1. junction between ZnS₁₋ₓTeₓ (x = 0.75) and Zn₀.₅Mg₀.₅S₀.₆₂₅Te₀.₃₇₅ (substrate: ZnS₀.₂₅Te₀.₇₅(001)): HSE06 with spin–orbit coupling electron barrier from the first layer into the second -0.005 eV, hole barrier from the first layer into the second 0.706 eV, calculated first layer's gap 1.820 eV, calculated second layer's gap 2.520 eV